First-principles data

Q: What does MACE-MPA-0 (machine-learned potential) give for silver cadmium bismuth oxide (Ag3Cd2BiO6) (C2/m, #12)?
A: The bulk elastic modulus is 83 GPa.

Task: estimate the WC result for KNN (Cm, #8).
Answer: CBM effective mass 0.46 m_0